At the PET-OMat-S (machine-learned potential) level, Sc2GaN3 in P-3m1, #164 shows an elastic modulus C44 of 72.55 GPa, a Poisson's ratio (Hill) of 0.302, an isotropic aggregate VP of 7.888 km s⁻¹, a polycrystalline transverse sound velocity of 4.198 km s⁻¹ and a θD from elastic constants of 628.7 K.

At the DFT (PBE) level, YSc2N3 in P-3m1, #164 (remark: doubtful) shows an elastic modulus C44 of 131.2 GPa, a Poisson's ratio (Hill) of 0.202, an isotropic aggregate VP of 8.596 km s⁻¹, a polycrystalline transverse sound velocity of 5.253 km s⁻¹ and a θD from elastic constants of 743.0 K.

At the PET-OMat-S (machine-learned potential) level, HfNbO4 in P-4m2 shows an elastic modulus C44 of 32.59 GPa, a Poisson's ratio (Hill) of 0.309, an isotropic aggregate VP of 5.502 km s⁻¹, a polycrystalline transverse sound velocity of 2.890 km s⁻¹ and a θD from elastic constants of 431.1 K.

At the PET-OMat-S (machine-learned potential) level, VBiAl2O6 in R3 shows an elastic modulus C44 of 67.12 GPa, a Poisson's ratio (Hill) of 0.293, an isotropic aggregate VP of 6.479 km s⁻¹, a polycrystalline transverse sound velocity of 3.503 km s⁻¹ and a θD from elastic constants of 529.5 K.

At the PET-OMAD-S (machine-learned potential) level, LiPdO6Cl in P312 shows an elastic modulus C44 of 5.90 GPa and a Poisson's ratio (Hill) of 0.335.

At the SevenNet-0+D3(BJ) (machine-learned potential) level, Sc2Sb2SeTe5 in R3m, #160 shows an elastic modulus C44 of 10.75 GPa, a Poisson's ratio (Hill) of 0.356, an isotropic aggregate VP of 3.154 km s⁻¹, a polycrystalline transverse sound velocity of 1.491 km s⁻¹ and a θD from elastic constants of 162.6 K.

At the PET-MAD-S 1.6+D3(BJ) (machine-learned potential) level, YInAlN3 in P3m1, #156 shows an elastic modulus C44 of 107.6 GPa.

According to PET-OMat-S (machine-learned potential), Co3Pd in P-3m1, #164 has an elastic modulus C44 of 62.93 GPa.

According to DFT (PBEsol), Ga2InSbAs2 in P3m1, #156 has an elastic modulus C44 of 25.66 GPa, a Poisson's ratio (Hill) of 0.271, an empirical-model Hv of 4.498 GPa, an isotropic aggregate VP of 4.155 km s⁻¹, a polycrystalline transverse sound velocity of 2.329 km s⁻¹ and a θD from elastic constants of 258.8 K.

According to PET-OMAD-S (machine-learned potential), CsHgIBr2 in P4/mmm, #123 has an elastic modulus C44 of 8.83 GPa, a Poisson's ratio (Hill) of 0.309, an isotropic aggregate VP of 2.658 km s⁻¹, a polycrystalline transverse sound velocity of 1.397 km s⁻¹ and a θD from elastic constants of 140.3 K.

According to SevenNet-l3i5 (machine-learned potential), WAg3 in I4/mmm, #139 has an elastic modulus C44 of 61.14 GPa, a Poisson's ratio (Hill) of 0.373, an isotropic aggregate VP of 3.884 km s⁻¹, a polycrystalline transverse sound velocity of 1.749 km s⁻¹ and a θD from elastic constants of 226.4 K.

At the PBE+D3(BJ) level, Cs-I shows an elastic modulus C44 of 1.61 GPa and a Poisson's ratio (Hill) of 0.343. As measured, Cs (Im-3m) has a C44 of 1.48 GPa (bcc, single crystal, 78 K) and a Poisson's ratio of 0.295 (bcc, 298 K).

At the rigid-ion Morse (force field) level, CoZn5O6 in P3m1, #156 shows an elastic modulus C44 of 42.53 GPa, a Poisson's ratio (Hill) of 0.380, an isotropic aggregate VP of 5.851 km s⁻¹, a polycrystalline transverse sound velocity of 2.575 km s⁻¹ and a θD from elastic constants of 381.4 K.

At the MACE-MPA-0 (machine-learned potential) level, Ba2TiRuO6 in P4/mmm, #123 shows an elastic modulus C44 of 87.96 GPa, a Poisson's ratio (Hill) of 0.295, an isotropic aggregate VP of 6.387 km s⁻¹, a polycrystalline transverse sound velocity of 3.443 km s⁻¹ and a θD from elastic constants of 482.7 K.

According to r2SCAN+rVV10, CsCl-type LaIn in Pm-3m, #221 has an elastic modulus C44 of 42.14 GPa and a Poisson's ratio (Hill) of 0.311.

According to MACE-MPA-0 (machine-learned potential), Zr7Co6 in R-3m, #166 has an elastic modulus C44 of 23.41 GPa, a Poisson's ratio (Hill) of 0.364, an isotropic aggregate VP of 4.981 km s⁻¹, a polycrystalline transverse sound velocity of 2.305 km s⁻¹ and a θD from elastic constants of 303.6 K.

At the PET-MAD-S 1.6 (machine-learned potential) level, WSiC2 in P3m1, #156 shows an elastic modulus C44 of 71.69 GPa, a Poisson's ratio (Hill) of 0.307, an isotropic aggregate VP of 6.697 km s⁻¹, a polycrystalline transverse sound velocity of 3.532 km s⁻¹ and a θD from elastic constants of 521.9 K.

According to PET-MAD-S 1.6 (machine-learned potential), Ge4S4SeTe3 in R3m, #160 has an elastic modulus C44 of 13.70 GPa, a Poisson's ratio (Hill) of 0.337, an isotropic aggregate VP of 3.151 km s⁻¹, a polycrystalline transverse sound velocity of 1.562 km s⁻¹ and a θD from elastic constants of 180.4 K.

According to PET-MAD-S 1.6 (machine-learned potential), NbMoCN in R3m, #160 has an elastic modulus C44 of 100.1 GPa, a Poisson's ratio (Hill) of 0.354, an isotropic aggregate VP of 6.914 km s⁻¹, a polycrystalline transverse sound velocity of 3.283 km s⁻¹ and a θD from elastic constants of 497.0 K.

According to PET-OMat-S (machine-learned potential), Hf3Co3Ge2Si in P-62m, #189 has an elastic modulus C44 of 113.2 GPa, a Poisson's ratio (Hill) of 0.293, an isotropic aggregate VP of 5.033 km s⁻¹, a polycrystalline transverse sound velocity of 2.721 km s⁻¹ and a θD from elastic constants of 367.2 K.

According to rigid-ion Morse (force field), Zr2GeO6 in P-3m1, #164 has an elastic modulus C44 of 238.9 GPa.

According to PET-OMat-S (machine-learned potential), Sc3GaN4 in R-3m, #166 has an elastic modulus C44 of 80.56 GPa.

At the MACE-MPA-0+D3(BJ) (machine-learned potential) level, BaSrOSe in P4/mmm, #123 shows an elastic modulus C44 of 20.93 GPa, a Poisson's ratio (Hill) of 0.244, an isotropic aggregate VP of 4.209 km s⁻¹, a polycrystalline transverse sound velocity of 2.450 km s⁻¹ and a θD from elastic constants of 270.6 K.

At the MACE-MPA-0 (machine-learned potential) level, Cu2InAlO4 in P-3m1, #164 (using the Cu2InGaO4 cell parameters) shows an elastic modulus C44 of 32.15 GPa, a Poisson's ratio (Hill) of 0.329, an isotropic aggregate VP of 5.716 km s⁻¹, a polycrystalline transverse sound velocity of 2.888 km s⁻¹ and a θD from elastic constants of 410.6 K.